First-principles data

Calculations on the (101) surface of monoclinic PbTi3O7 (P2_1/m) with r2SCAN+rVV10 yield a surface energy per unit area of 0.92 J m-2.
Calculations on triclinic Er4Zr3O12 (P-1) with r²SCAN (remark: 4f moments left out) yield a net spin moment of 0.00 Bohr magnetons per atom.
With r2SCAN+rVV10, we obtain for monoclinic Ag2HgSiSeS3 (Cm) a net spin moment of 0.00 Bohr magnetons per atom.
Calculations on orthorhombic Mo5Mn6Si8 (Pnma) with r²SCAN (remark: the magnetic order is undecided) yield a maximum local magnetic moment of 2.76 μ_B, a μ_0M_s of 0.70 T, an abs(P(EF)) of 0.00 % and a lowest energy among non-FM spin configurations, referenced to FM of 3 meV per magnetic atom.